Within LC-ωPBE-D3(BJ)/SMD//B3LYP-D4 with no outer waters, the aqueous conversion of [Ga(C6H5O7)(OH)(H2O)2]⁻ (octahedral, singlet, ligand bound by 1 alcohol O and 2 carboxyl O, protonated at carboxyl O) to [Ga(C6H6O7)(OH)2]⁻ (tetrahedral, singlet, ligand bound by 1 alcohol O and 1 carboxyl O, protonated at carboxyl O ×2) (balanced by liquid water; ligand, in any protonation state: citrate) (remark: not checked against measurements) is found to have a standard ΔG at 25 °C of 1.1 kJ mol⁻¹.

the aqueous conversion of [Bi(HO2)2(H2O)4]⁺ (roughly octahedral, singlet, ligand bound by 2 O, protonated at O ×2) to [Bi(HO2)2(H2O)3]⁺ (square pyramidal, singlet, ligand bound by 2 O, protonated at O ×2) (balanced by liquid water; ligand, in any protonation state: peroxide) was studied in PBE0-D3(BJ)/SMD//B3LYP-D4 with no outer waters (remark: not checked against measurements), where its standard ΔG at 25 °C equals -4.2 kJ mol⁻¹.

the aqueous conversion of [Ru(C6H4O2)2(H2O)2]⁻ (octahedral, doublet, ligand bound by 4 phenolic O) to [Ru(C6H4O2)(C6H5O2)(OH)(H2O)2]⁻ (octahedral, doublet, ligand bound by 3 phenolic O, protonated at phenolic O) (balanced by liquid water; ligand, in any protonation state: catecholate) was studied in LC-ωPBE-D3(BJ)/SMD//B3LYP-D4 with no outer waters (remark: not checked against measurements), where its standard ΔG at 25 °C equals 24.6 kJ mol⁻¹.

the aqueous conversion of [Ru(C2H7NO)(H2O)4]³⁺ (octahedral, doublet, ligand bound by 1 alcohol OH and 1 amine N, protonated at coordinated alcohol O) to [Ru(C2H7NO)(H2O)5]³⁺ (octahedral, doublet, ligand bound by 1 amine N, protonated at alcohol O) (balanced by liquid water; ligand, in any protonation state: ethanolamine) was studied in PBE0-D3(BJ)/SMD//B3LYP-D4 with no outer waters (remark: not checked against measurements), where its standard ΔG at 25 °C equals 11.9 kJ mol⁻¹.

the aqueous conversion of [MoO2(C2H3O2)(OH)(H2O)2] (octahedral, singlet, ligand bound by 1 carboxyl O) to [MoO2(C2H3O2)(OH)(H2O)] (octahedral, singlet, ligand bound by 2 carboxyl O) (balanced by liquid water; ligand, in any protonation state: acetate) was studied in ωB97M-V/SMD//B3LYP-D4 with 12 explicit outer waters and a learned potential's vibrations (remark: not checked against measurements; unsure by about 10 kJ/mol), where its standard ΔG at 25 °C equals 7.0 kJ mol⁻¹.

Within ωB97M-V/SMD//B3LYP-D4 with no outer waters, the aqueous conversion of [Cu(C3H4N2)(H2O)5]²⁺ (octahedral, doublet, ligand bound by 1 ring N, protonated at ring N) to [Cu(C3H4N2)(H2O)4]²⁺ (square pyramidal, doublet, ligand bound by 1 ring N, protonated at ring N) (balanced by liquid water; ligand, in any protonation state: pyrazole) (remark: not checked against measurements) is found to have a standard ΔG at 25 °C of 7.1 kJ mol⁻¹.

the aqueous conversion of [Sb(OH)(H2O)4]²⁺ (distorted square pyramidal, singlet) to [Sb(OH)(H2O)5]²⁺ (pentagonal pyramidal, singlet) (balanced by liquid water) was studied in PBE0-D3(BJ)/SMD//B3LYP-D4 with no outer waters (remark: not checked against measurements), where its standard ΔG at 25 °C equals 0.1 kJ mol⁻¹.

Within PBE0-D3(BJ)/SMD//B3LYP-D4 with no outer waters, the aqueous conversion of [Cd(NH2OH)(H2O)5]²⁺ (octahedral, singlet, ligand bound by 1 amine N, protonated at O on N) to [Cd(NH2OH)(H2O)6]²⁺ (pentagonal bipyramidal, singlet, ligand bound by 1 amine N, protonated at O on N) (balanced by liquid water; ligand, in any protonation state: hydroxylamine) (remark: not checked against measurements) is found to have a standard ΔG at 25 °C of 15.2 kJ mol⁻¹.